First-principles data

RPBE + transition-state theory with a kT/h prefactor predicts that a Si dangling bond (backed by one Ge, one O and one Si) near the interface of HfO2/SiO2 on Si0.75Ge0.25(001) strained to Si (0.6 Å into the Si0.75Ge0.25 from interface 1, the upper (001) face of Si0.75Ge0.25 against SiO2, total charge 0, reaction: Si-H + H2O → Si-OH + H2) (remark: one path at one site in one model; not checked against measurements) has a common logarithm of the forward rate coefficient in s⁻¹, with zero-point correction, at 125 °C of -27.9 and a common logarithm of the forward rate coefficient in s⁻¹, with zero-point correction, at 400 °C of -11.0. HSE06 + transition-state theory with a kT/h prefactor gives near-interfacial V_O in an amorphous Al2O3/InGaZnO4 bilayer, both layers amorphous (1.6 Å into the amorphous InGaZnO4 from interface 2, total charge 0, reaction: the O vacancy + H2 → 2 H on its cations) (remark: one path at one site in one model; not checked against measurements) a common logarithm of the forward rate coefficient in s⁻¹, with zero-point correction, at 125 °C of -2.5, a common logarithm of the forward rate coefficient in s⁻¹, with zero-point correction, at 400 °C of 4.0, a log10 k_−1 (k_−1 in s⁻¹, reverse step, ZPE-corrected) at 125 °C of 1.5 and a log10 k_−1 (k_−1 in s⁻¹, reverse step, ZPE-corrected) at 400 °C of 6.4. HISS + transition-state theory with a kT/h prefactor gives an O vacancy near the interface of monoclinic-phase HfO2(001) on an amorphous SiO2 layer (0.2 Å into the monoclinic HfO2 from interface 1, total charge 0, reaction: the O vacancy + H2 → 2 H on its cations) (remark: one path at one site in one model; not checked against measurements) a common logarithm of the forward rate coefficient in s⁻¹, with zero-point correction, at 125 °C of 1.5, a common logarithm of the forward rate coefficient in s⁻¹, with zero-point correction, at 400 °C of 6.4, a log10 k_−1 (k_−1 in s⁻¹, reverse step, ZPE-corrected) at 125 °C of -10.9 and a log10 k_−1 (k_−1 in s⁻¹, reverse step, ZPE-corrected) at 400 °C of -0.9. r²SCAN+rVV10 + transition-state theory with a kT/h prefactor gives a Si dangling bond back-bonded to three N atoms near the Si3N4/GaN(1-100) interface (5.0 Å into the amorphous Si3N4 from interface 2, total charge 0, reaction: Si• + H2 → Si-H + H) (remark: one path at one site in one model; the released atom ends up bonded, not free; an end point may not be fully relaxed; the bonds that change differ from those named; more than one step, with one saddle converged; not checked against measurements) a common logarithm of the forward rate coefficient in s⁻¹, with zero-point correction, at 125 °C of 9.7 and a common logarithm of the forward rate coefficient in s⁻¹, with zero-point correction, at 400 °C of 11.3. HISS + transition-state theory with a kT/h prefactor gives a Si dangling bond (backed by three Si) near the interface of Al2O3 on Si(001) (0.9 Å into the Si from interface 1, the upper (001) face of Si against Al2O3, total charge 0, reaction: Si-H → H in one of that atom's back bonds) (remark: one path at one site in one model; the same calculation in HSE06 missed its lab check) a common logarithm of the forward rate coefficient in s⁻¹, with zero-point correction, at 125 °C of -11.2, a common logarithm of the forward rate coefficient in s⁻¹, with zero-point correction, at 400 °C of -1.1, a log10 k_−1 (k_−1 in s⁻¹, reverse step, ZPE-corrected) at 125 °C of 1.8 and a log10 k_−1 (k_−1 in s⁻¹, reverse step, ZPE-corrected) at 400 °C of 6.6. HISS + transition-state theory with a kT/h prefactor gives a regular O atom near the interface of HfO2/SiO2 on Si(001) (1.3 Å into the amorphous SiO2 from interface 1, the upper (001) face of Si against SiO2, total charge +1, reaction: H in a bond of the channel → H on the interface's O) (remark: one path at one site in one model; the reactants have a lower arrangement; not checked against measurements) a common logarithm of the forward rate coefficient in s⁻¹, with zero-point correction, at 125 °C of -10.1 and a common logarithm of the forward rate coefficient in s⁻¹, with zero-point correction, at 400 °C of -0.5. HISS + transition-state theory with a kT/h prefactor predicts that near-interfacial V_O in an amorphous Al2O3/In3GaZn2O8 bilayer, both layers amorphous (1.3 Å into the amorphous In3GaZn2O8 from interface 1, total charge 0, reaction: the O vacancy + H2 → 2 H on its cations) (remark: one path at one site in one model; an end point may not be fully relaxed; not checked against measurements) has a common logarithm of the forward rate coefficient in s⁻¹, with zero-point correction, at 125 °C of 4.9, a common logarithm of the forward rate coefficient in s⁻¹, with zero-point correction, at 400 °C of 8.4, a log10 k_−1 (k_−1 in s⁻¹, reverse step, ZPE-corrected) at 125 °C of -7.6 and a log10 k_−1 (k_−1 in s⁻¹, reverse step, ZPE-corrected) at 400 °C of 1.0. HISS + transition-state theory with a kT/h prefactor gives a regular Si–O bond near the a-SiO2/a-InGaZnO4 interface (model 2) (0.8 Å into the amorphous SiO2 from interface 2, total charge 0, reaction: Si-O + H2O → Si-OH + H-O) (remark: one path at one site in one model; an end point may not be fully relaxed; more than one step, with one saddle converged; not checked against measurements) a common logarithm of the forward rate coefficient in s⁻¹, with zero-point correction, at 125 °C of -3.8 and a common logarithm of the forward rate coefficient in s⁻¹, with zero-point correction, at 400 °C of 3.3. HSE06 + transition-state theory with a kT/h prefactor predicts that an O vacancy near the interface of SiO2 on Si0.75Ge0.25(001) at the in-plane lattice constant of Si (0.9 Å into the Si0.75Ge0.25 from interface 1, total charge 0, reaction: Si-Si + H2 → Si-H + H-Si) (remark: one path at one site in one model; the reactants have a lower arrangement; not checked against measurements) has a common logarithm of the forward rate coefficient in s⁻¹, with zero-point correction, at 125 °C of -5.4 and a common logarithm of the forward rate coefficient in s⁻¹, with zero-point correction, at 400 °C of 2.3. r²SCAN+rVV10 + transition-state theory with a kT/h prefactor predicts that Si DB with Si_2O backbonding near the SiO2/Si(001) interface (1.2 Å into the Si from interface 1, total charge 0, reaction: Si• + H2 → Si-H + H) (remark: one path at one site in one model; the released atom ends up bonded, not free; the same calculation in HSE06 missed its lab check) has a common logarithm of the forward rate coefficient in s⁻¹, with zero-point correction, at 125 °C of 4.0, a common logarithm of the forward rate coefficient in s⁻¹, with zero-point correction, at 400 °C of 7.9, a log10 k_−1 (k_−1 in s⁻¹, reverse step, ZPE-corrected) at 125 °C of -0.2 and a log10 k_−1 (k_−1 in s⁻¹, reverse step, ZPE-corrected) at 400 °C of 5.4. LC-ωPBE + transition-state theory with a kT/h prefactor gives a threefold-coordinated As with a dangling bond (bonded to one Al, one Ga and one In) near the interface of Al2O3 on As-terminated (001) In0.5Ga0.5As (1.1 Å into the In0.5Ga0.5As from interface 1, the upper As-terminated (001) face of In0.5Ga0.5As against Al2O3, total charge 0, reaction: among the atoms of As• + H2O, a step that breaks O-H and forms As-H) (remark: one path at one site in one model; a more direct path may be much lower; may include a change elsewhere in the stack; not checked against measurements) a common logarithm of the forward rate coefficient in s⁻¹, with zero-point correction, at 125 °C of 10.1 and a common logarithm of the forward rate coefficient in s⁻¹, with zero-point correction, at 400 °C of 11.5. r²SCAN+rVV10 + transition-state theory with a kT/h prefactor predicts that a regular Si-O bond near the interface of SiO2 on GaN(1-100) (1.3 Å into the amorphous SiO2 from interface 1, total charge 0, reaction: Si-O + H2 → Si-H + H-O) (remark: one path at one site in one model; not checked against measurements) has a common logarithm of the forward rate coefficient in s⁻¹, with zero-point correction, at 125 °C of -24.6, a common logarithm of the forward rate coefficient in s⁻¹, with zero-point correction, at 400 °C of -9.0, a log10 k_−1 (k_−1 in s⁻¹, reverse step, ZPE-corrected) at 125 °C of -2.5 and a log10 k_−1 (k_−1 in s⁻¹, reverse step, ZPE-corrected) at 400 °C of 4.0. HSE06 + transition-state theory with a kT/h prefactor gives an O vacancy near the interface of Si4O5N2 on Si(001) (0.3 Å into the amorphous Si4O5N2 from interface 1, total charge 0, reaction: Si-Si + HCl → Si-Cl + H-Si) (remark: one path at one site in one model; not checked against measurements) a common logarithm of the forward rate coefficient in s⁻¹, with zero-point correction, at 125 °C of -8.6, a common logarithm of the forward rate coefficient in s⁻¹, with zero-point correction, at 400 °C of 0.4, a log10 k_−1 (k_−1 in s⁻¹, reverse step, ZPE-corrected) at 125 °C of -7.6 and a log10 k_−1 (k_−1 in s⁻¹, reverse step, ZPE-corrected) at 400 °C of 1.0. r²SCAN + transition-state theory with a kT/h prefactor gives a regular Zn-O bond near the interface of amorphous Al2O3 on amorphous InGaZn4O7 (0.2 Å into the amorphous Al2O3 from interface 1, total charge 0, reaction: Zn-O + H2 → Zn-H + H-O) (remark: one path at one site in one model; not checked against measurements) a common logarithm of the forward rate coefficient in s⁻¹, with zero-point correction, at 125 °C of -8.5, a common logarithm of the forward rate coefficient in s⁻¹, with zero-point correction, at 400 °C of 0.5, a log10 k_−1 (k_−1 in s⁻¹, reverse step, ZPE-corrected) at 125 °C of 8.6 and a log10 k_−1 (k_−1 in s⁻¹, reverse step, ZPE-corrected) at 400 °C of 10.6. HSE06 + transition-state theory with a kT/h prefactor predicts that an N dangling bond (backed by two Si) near the interface of Si3N4 on Si(001) (1.6 Å into the amorphous Si3N4 from interface 1, total charge +1, reaction: N-H + H in a bond of the channel → bare N + H2) (remark: one path at one site in one model; not checked against measurements) has a common logarithm of the forward rate coefficient in s⁻¹, with zero-point correction, at 125 °C of -18.4 and a common logarithm of the forward rate coefficient in s⁻¹, with zero-point correction, at 400 °C of -5.4. r²SCAN + transition-state theory with a kT/h prefactor gives an O vacancy near the interface of amorphous HfO2 on amorphous In3GaZn2O8 (1.2 Å into the amorphous HfO2 from interface 2, total charge +1, reaction: H in the O vacancy → the vacancy + H on a nearby anion) (remark: one path at one site in one model; not checked against measurements) a common logarithm of the forward rate coefficient in s⁻¹, with zero-point correction, at 125 °C of -7.6 and a common logarithm of the forward rate coefficient in s⁻¹, with zero-point correction, at 400 °C of 1.0.